La2MgGa7 (space group P-4m2) was studied in DFT (r2SCAN), where its electrical resistivity along the a axis at 300 K equals 48 μΩ·cm and its resistivity parallel to c at 300 K equals 45 μΩ·cm. Within DFT (r2SCAN), IrP$_{2}$O$_{7}$ (space group P$\bar{1}$) (at a temperature of 300 K) is found to have a median mean free path of heat carriers of 56 nm, a thermal-conductivity-weighted median phonon group velocity of 3.2 km/s and a median relaxation time τ of the heat carriers of 14 ps.